DFT results

According to rev-vdW-DF2, CH<sub>3</sub>CH<sub>2</sub>I(a) → C<sub>2</sub>H<sub>5</sub>(a) + I(a) on the Mo(110) surface with a preadsorbed chlorine density of 8.9 atoms/nm² (simulation cell of 1.12 nm² in the surface plane) (remark: this method missed its lab check on clean surfaces' barriers; the barrier may be too high, as the path starts above the reactants' lowest state; the saddle is mainly another motion than the bond's breaking; it binds differently on the clean surface) has an E<sub>TS</sub>(covered) − E<sub>TS</sub>(clean), both relative to the gas phase of 2.30 eV.
According to RPBE//rev-vdW-DF2, the elementary step HCOOH* → CHOH* + O* on the Ru(0001) surface precovered by 1.3 chd nm⁻² (1.59 nm² cell, chd: 1,3-cyclohexadiene) (remark: the search may have missed a lower arrangement of the layer; the clean surface's cell may differ in width) has an E<sub>TS</sub>(covered) − E<sub>TS</sub>(clean), both relative to the gas phase of 0.16 eV.